1. CsICl₆ [R3̄]: HSE computed bandgap 3.32 eV
2. P₄SO₆ [P2₁/c]: rVV10 hole effective mass (harmonic mean over directions) 1.015 m_0
3. Cr₂TaWN₄ [P3m1]: PET-OMat-S (machine-learned potential) lowest ω_opt(Γ) (< 0 if imaginary) 33.93 1/cm
4. Cs₂ScAgH₆ [Fm3̄m]: HSE computed Eg^dir 3.627 eV
5. Nb₄AlGeC₂ [P6̄m2]: r²SCAN bulk modulus K 189 GPa
6. Ba₃As₂Sb [P6̄2m]: r²SCAN Debye characteristic temperature from elastic data 176.9 K
7. Na₂ZnGeTe₄ [I4̄]: PET-OMat-S (machine-learned potential) elastic stiffness constant C44 11.32 GPa, ν_VRH 0.344, longitudinal wave speed cL in a polycrystal 2.673 km s⁻¹, transverse acoustic velocity vT in polycrystalline form 1.303 km s⁻¹, Debye characteristic temperature from elastic data 133.2 K
8. WIr₃Co₂ [C2/m]: MACE-MPA-0 (machine-learned potential) average volume per atom 13.7 Å^3/atom
9. NpSi₃ [P4/mmm], under biaxial strain of +0.8% in the (001) plane: PBEsol+D3(BJ) magnetic moment per atom 0.00 μ_B/atom
10. TiSn₂S₃Se₃ [R3], [112̄0] axis strained uniaxially by +2%: PBEsol0 computed bandgap 1.37 eV
11. La₃Zn₂Sn₂ [Immm]: MACE-MPA-0 (machine-learned potential) VRH shear modulus G 24.14 GPa, Young's modulus (Voigt–Reuss–Hill average) 62.56 GPa, ν_VRH 0.296, longitudinal wave speed cL in a polycrystal 3.590 km s⁻¹, transverse acoustic velocity vT in polycrystalline form 1.934 km s⁻¹, Debye characteristic temperature from elastic data 209.6 K
12. Lu₂Ge₂O₅ [P3̄m1]: SG4 CBM effective mass 0.34 m_0
13. Mo2CrPtN [P4/mmm]: GGA-PBEsol lattice constant a 4.044 Å, unit cell dimension c 3.848 Å, mass per unit volume 11.95 g/cc, mean distance to the closest neighbouring atom 2.137 Å
14. L12 CrPt₃: PBEsol+DMFT highest long-lived on-site d-electron moment in the paramagnetic (PM) phase 3.532 μ_B, max. d-shell μ_inst 3.772 μ_B
15. InFeGaF6 [C2]: PBEsol+DMFT highest long-lived on-site d-electron moment in the paramagnetic (PM) phase 3.925 μ_B, max. d-shell μ_inst 3.934 μ_B
16. Rh₂VAl [Fm3̄m]: PET-OMat-S (machine-learned potential) lowest ω_opt(Γ) (< 0 if imaginary) 130.5 1/cm
17. Cu3Au-type SnNi₃: DFT-LDA bulk modulus K 210 GPa
18. Al₂O₃ (alumina) [P6₃/mmc]: MACE-MPA-0+D3(BJ) (machine-learned potential) VRH shear modulus G 117.3 GPa, Young's modulus (Voigt–Reuss–Hill average) 299.7 GPa, elastic stiffness constant C11 392.0 GPa, elastic stiffness constant C12 227.7 GPa, elastic stiffness constant C13 109.9 GPa, elastic stiffness constant C33 366.5 GPa; vs observed: Al2O3 (phase not stated): shear modulus 162 GPa, Young's modulus 400 GPa (platelets)
19. ZrTa₃ [Fm3̄m], same cell size and shape as TiTa₃: SevenNet-l3i5 (machine-learned potential) elastic stiffness constant C11 209.8 GPa, elastic stiffness constant C12 185.7 GPa, elastic stiffness constant C44 -5.58 GPa
20. Pb₈SiC₇ [P3m1], 2 GPa: DFT-LDA computed bandgap 0.00 eV
21. Ru2PdNi3GeSi2 [Ama2]: GGA-PBEsol density of states N(E) averaged over approximately EF ± 0.4 eV 0.609 states/eV per atom
22. GaAlPSb [P3m1]: GGA-PBEsol lowest ω_opt(Γ) (< 0 if imaginary) 51.95 1/cm
23. Hf4PbC2Se [P-6m2]: TM computed bandgap 0.00 eV
24. AlB₂N₃ [P6₃/m]: DFT-LDA (remark: doubtful: it includes the strain energy of another functional's geometry) ΔHf -1.33 eV atom⁻¹
25. NbSn₂Se₂Te₄ [P3m1]: optPBE-vdW density of states N(E) averaged over approximately EF ± 0.2 eV 0.824 states/eV per atom
26. SrSn3Ti4O12 [Amm2]: r²SCAN computed bandgap 1.53 eV
27. CsKCdPb [Ama2]: PET-OMat-S (machine-learned potential) VRH shear modulus G 4.91 GPa, Young's modulus (Voigt–Reuss–Hill average) 12.53 GPa, ν_VRH 0.277, longitudinal wave speed cL in a polycrystal 1.885 km s⁻¹, transverse acoustic velocity vT in polycrystalline form 1.047 km s⁻¹, Debye characteristic temperature from elastic data 97.18 K
28. W2TiMoTe8 [Pmm2]: rev-vdW-DF2 average volume per atom 26.0 Å^3/atom
29. Ta₄OsFe₃ [P4/mmm]: PET-OMat-S (machine-learned potential) ΔHf -0.21 eV atom⁻¹
30. V₂IrRh [Cmmm]: HISS computed bandgap 0.00 eV
31. vanadium dioxide(R), under +3% shear between [001] and [100]: DFT-LDA magnetic moment per atom 0.33 μ_B/atom
32. Ti₂NbAl [P4/mmm], same cell size and shape as Ti₂MoAl: HSE12s density of states N(E) averaged over approximately EF ± 0.2 eV 0.776 states/eV per atom, average band velocity magnitude at EF 4.659 10⁵ m/s